Q: What does r²SCAN ΔSCF on r²SCAN+rVV10 geometries give for a Cl atom (in Cl2Si; bonded to Si, and to Ru of the surface) of reacted Si2Cl6 (split into ClSi (on Ru), 3 × Cl (on Ru) and Cl2Si (on Ru)) on adsorbate-free Ru (0001) facet (coverage 0.99 per nm²) (remark: not checked against measurements; other products may be lower)?
A: The ΔBE(Cl 2p3/2) vs. Cl bonded to Si in Si2Cl6(g) (adsorbate-free surface work function Φ added) is -2.35 eV, the initial-state contribution to the chlorine 2p3/2 chemical shift from chlorine bonded to silicon in Si2Cl6 vapour, corrected by adding the adsorbate-free substrate's work function is 0.36 eV and the final-state contribution to the Cl 2p3/2 core-level shift relative to Cl bonded to Si in gas-phase Si2Cl6, with the work function of the adsorbate-free surface added is -2.71 eV.

Task: estimate the HSE06 ΔSCF on r²SCAN+rVV10 geometries result for a Cl atom (in ClHf; bonded to Hf) of the adsorbed product of the step O-H* + (O)2HfCl2* → (O)3HfCl* + HCl (earlier: HfCl4 binds at O-H and loses Cl as HCl, then the grafted group loses Cl as HCl to another O-H) on amorphous SiO2 surface with OH at an areal density of 4.1 nm⁻² (coverage 0.69 per nm²) (remark: not checked against measurements; one small patch, and a learned potential made the glass; the surface is metastable, as it has a lower form; the product may have lower forms).
Answer: Cl 2p3/2 core-level shift with respect to Hf-bound Cl in gaseous HfCl4 -0.84 eV

Task: estimate the RPBE ΔSCF on r²SCAN+rVV10 geometries result for a Cl atom (bonded to 3 Ir of the surface) of the adsorbed product of the step BCl3 → BCl2* + Cl* on adsorbate-free Ir (111) facet (coverage 0.98 per nm²) (remark: not checked against measurements; the product may have lower forms).
Answer: ΔBE(Cl 2p3/2) vs. Cl bonded to B in BCl3(g) (adsorbate-free surface work function Φ added) -2.59 eV

Task: estimate the PBEsol ΔSCF on r²SCAN+rVV10 geometries result for a Cl atom (bonded to Si of the surface; one of 2 alike) of reacted Cl2 (split into 2 × Cl (on Si)) on H-terminated Si(111) (one H per top-layer Si atom) (coverage 0.87 per nm²) (remark: not checked against measurements; other products may be lower).
Answer: chemical shift ΔEb of the chlorine 2p3/2 binding energy relative to chlorine bonded to chlorine in Cl2 vapour -4.30 eV